{"formula": "CrSeS", "sg": "P-3m1, #164", "xc": "r2SCAN + SOC", "MAE density [MJ/m³]": 0.21, "magnetic anisotropy energy (MAE) [meV per magnetic atom]": 0.072}
{"formula": "Sr2MnS2F2", "sg": "P-4m2", "xc": "r2SCAN + SOC", "MAE density [MJ/m³]": 0.011, "magnetic anisotropy energy (MAE) [meV per magnetic atom]": 0.0097}
{"formula": "Mo3Cr13", "sg": "Amm2, #38", "xc": "r2SCAN + SOC", "MAE density [MJ/m³]": 0.032, "magnetic anisotropy energy (MAE) [meV per magnetic atom]": 0.0033}
{"formula": "YFe5B2", "sg": "Immm", "xc": "r2SCAN + SOC", "MAE density [MJ/m³]": 0.074, "magnetic anisotropy energy (MAE) [meV per magnetic atom]": 0.0087, "anisotropy field Ba [T]": 0.14, "dimensionless magnetic hardness (κ)": 0.23, "theoretical (BH)_max [kJ/m³]": 131}
{"formula": "VMnRh6", "sg": "P4/mmm, #123", "xc": "r2SCAN + SOC", "MAE density [MJ/m³]": 0.063, "magnetic anisotropy energy (MAE) [meV per magnetic atom]": 0.043}
{"formula": "InVTe3", "sg": "P21/m", "xc": "r2SCAN + SOC", "MAE density [MJ/m³]": 0.17, "magnetic anisotropy energy (MAE) [meV per magnetic atom]": 0.15}
{"formula": "CrCo3", "sg": "I4/mmm, #139", "xc": "r2SCAN + SOC", "MAE density [MJ/m³]": -0.16, "magnetic anisotropy energy (MAE) [meV per magnetic atom]": -0.011}
{"formula": "MgCrF6", "sg": "P312, #149", "xc": "r2SCAN + SOC", "MAE density [MJ/m³]": -0.72, "magnetic anisotropy energy (MAE) [meV per magnetic atom]": -0.40}
{"formula": "Ti2VPt", "sg": "P42/mmc", "xc": "r2SCAN + SOC", "MAE density [MJ/m³]": -1.13, "magnetic anisotropy energy (MAE) [meV per magnetic atom]": -0.43}
{"formula": "Nb2FeAl3", "sg": "P63/mmc", "xc": "r2SCAN + SOC", "MAE density [MJ/m³]": -0.31, "magnetic anisotropy energy (MAE) [meV per magnetic atom]": -0.18}
{"formula": "Ti5Fe4Pt", "sg": "P4/mmm, #123", "xc": "r2SCAN + SOC", "MAE density [MJ/m³]": 0.37, "magnetic anisotropy energy (MAE) [meV per magnetic atom]": 0.081}
{"formula": "FeNi2ZnN", "sg": "P4/mmm", "xc": "r2SCAN + SOC", "MAE density [MJ/m³]": 0.97, "magnetic anisotropy energy (MAE) [meV per magnetic atom]": 0.32}
{"formula": "NbFe2Ir", "sg": "P4/mmm, #123", "xc": "r2SCAN + SOC", "MAE density [MJ/m³]": -10.9, "magnetic anisotropy energy (MAE) [meV per magnetic atom]": -1.9}
{"formula": "MnNiPdAl", "sg": "I-4m2", "xc": "r2SCAN + SOC", "MAE density [MJ/m³]": -0.40, "magnetic anisotropy energy (MAE) [meV per magnetic atom]": -0.066}
{"formula": "KBa2Cr2F11", "sg": "I4/mmm, #139", "xc": "r2SCAN + SOC", "MAE density [MJ/m³]": -0.028, "magnetic anisotropy energy (MAE) [meV per magnetic atom]": -0.023}
{"formula": "BaSc2Ni9", "sg": "R-3m, #166", "xc": "r2SCAN + SOC", "MAE density [MJ/m³]": 0.043, "magnetic anisotropy energy (MAE) [meV per magnetic atom]": 0.0050}